Simulation summary

According to HSE06@PBE, Sr₃MgHF₇ (Amm2) has a computed smallest direct gap of 5.856 eV.
According to PBE, TaVH (Cm) has a formation energy of -0.12 eV/atom.
At the r2SCAN level, Mg4SnSiO8 (P3m1) shows a mean electron effective mass of 0.45 m_e.
According to MACE-MPA-0 (machine-learned potential), CrMnB₈ (C2/m) (+0.5% biaxial strain in the (001) plane) has a volume of 7.5 Å³/atom.
At the PBE level, GeSi5 (Imm2) (remark: doubtful) shows a mean electron effective mass of 0.27 m_e.
According to PBEsol, Zn₄SSe₂Te (Pm) has a hole mass (harmonic mean over directions) of 0.266 m_e, a shear modulus (Hill average) of 27.81 GPa and a Young's modulus (Hill average) of 72.72 GPa.
According to MACE-MPA-0 (machine-learned potential), GaAlBN3 (P-3m1) (remark: doubtful: it includes the strain energy of another functional's geometry) has a formation energy of -0.16 eV/atom.
According to MACE-MPA-0+D3(BJ) (machine-learned potential), InAl₃O₆ (R3) (remark: without LO-TO splitting) has a highest zone-center phonon frequency of 713 cm-1.
According to PBE, MgZn₃Sn₂Si₂N₈ (C2) (+2.4% uniaxial strain along [100]) has a lattice constant a of 6.760 Å, a lattice constant b of 8.825 Å, a lattice constant c of 6.613 Å, a density of 5.270 g/cm³, a mean distance to the nearest neighbour of 1.888 Å and a shortest distance from Sn to its first shell of neighbours of 2.077 Å.
According to r2SCAN, a sheet of SnSiSSe3 (-1.2% biaxial strain in its plane) (remark: doubtful) has an ionization energy of 5.73 eV.
At the r2SCAN+D3(BJ) level, NbSnS₂Se₂ (P3m1) shows a formation energy of -0.76 eV/atom.
At the AM05 level, Fe3Co2Ni (P4/mmm) (-3.6% biaxial strain in the (001) plane) shows a density of states within about 0.2 eV of the Fermi level of 1.034 states/eV per atom, a spin polarisation near the Fermi level of -75.46 %, a largest spin moment on one atom of 2.668 μB, an energy relative to the unstrained cell of 2.465 meV/atom and a mean in-plane stress, positive in tension of 0.743 GPa.